AlH_ads on tungsten (110) / rev-vdW-DF2 / d_min(Al–W), adsorbate Al to surface W: 2.56 Å / d_min(H–W), adsorbate H to surface W: 1.86 Å / Al–H bond length in the adsorbate: 1.77 Å